Computed values

Crystal & Symmetry & Functional & Heat of formation [eV atom⁻¹] \\
\hline
Pt3B & Cm, #8 & r2SCAN & -0.23 \\
MgTiTeO6 & P42nm, #102 & PBE0 & -2.17 \\